PBEsol run on orthorhombic Hf-Cr-Co compound HfCrCo in Amm2, orthorhombic, neutral Hf vacancy defect (Vac_Hf) (next to 5 Co, 7 Cr and 4 Hf), 36-atom simulation cell, with respect to the elemental phases finished: formation energy = 3.7 eV